Computed values

## SrMn4(PO4)6 in R-3, no. 148
HSE06 results
HSE06 frequency of the strongest IR mode: 965 cm^-1
HSE06 IIR of the most intense line: 13900 km/mol per formula unit
summed intensity of all IR-active modes per unit volume with the HSE06 hybrid functional: 124.19 km/mol per Å³
HSE06-calculated ratio of the strongest infrared line's strength to the summed strength of all lines: 27 %
maximum phonon frequency ω_max at Γ (HSE06, no NAC): 1220 cm^-1

## Rb2CaF4 in I4/mmm, no. 139
HSE06 results
HSE06 frequency of the strongest IR mode: 412 cm^-1
HSE06 IIR of the most intense line: 436 km/mol per formula unit
summed intensity of all IR-active modes per unit volume with the HSE06 hybrid functional: 9.68 km/mol per Å³
HSE06-calculated ratio of the strongest infrared line's strength to the summed strength of all lines: 32 %
maximum phonon frequency ω_max at Γ (HSE06, no NAC): 412 cm^-1